Computed values

A Ge-on-P substitution (Ge_{P}) (next to 4 Al) in In₃Al₃P₂As₄ (space group P3m1) (site fraction 1/6) was studied in LDA (remark: doubtful: the moment doesn't fit the electron count, so bands are partly filled on this k-mesh), where its total magnetization of the cell equals 0.520 μB and its maximum atom-resolved spin moment equals 0.060 μB.